DFT results

perovskite CaPbO3; HSE; mean atomic volume: 13.5 Å3/atom
Na4Nb2S11 [No. 5]; r²SCAN; net magnetization: 0.00 Bohr magnetons per atom